Simulation summary

Q: What does an optimally tuned hybrid (PBE-based, with a spin-orbit correction) give for argyrodite-type Ag8SiS6 [Pna2_1]?
A: The min. direct gap minus Eg (optimally tuned hybrid DFT) is 0.00 eV.

Task: estimate the r2SCAN result for LaPd2Si2 [C2/c].
Answer: r.m.s. velocity on the Fermi surface 4.29 10⁵ m/s and intermediate-to-minimum plasma frequency ratio 1.45

Task: estimate the HSE06 result for AgGaTe2 [I-42d] (temperature: 300).
Answer: lattice thermal conductivity (LTC) along the highest-LTC direction, HSE06-BTE, 300 K 2.09 W m-1 K-1, average isotopically pure lattice thermal conductivity at 300 K (BTE, HSE06) 2.09 W m-1 K-1, HSE06-BTE ratio of four-phonon to total scattering for heat-conducting modes at T = 300 K 21.5 %, HSE06 BTE mean free path Λ50 at 50% thermal conductivity accumulation at 300 K 103.1 nm, BTE-calculated a-axis lattice thermal conductivity κL at T = 300 K at the HSE06 level 2.09 W m-1 K-1 and bb component of the lattice thermal conductivity tensor at 300 K (BTE with HSE06 force constants) 2.09 W m-1 K-1
Experimentally, it has a thermal conductivity of 1 W/(m K) (chalcopyrite, 300 K).

Q: What does DD-RSH-CAM with spin-orbit coupling give for BaSiO3 [P212121]?
A: The theoretical band-gap energy is 8.60 eV.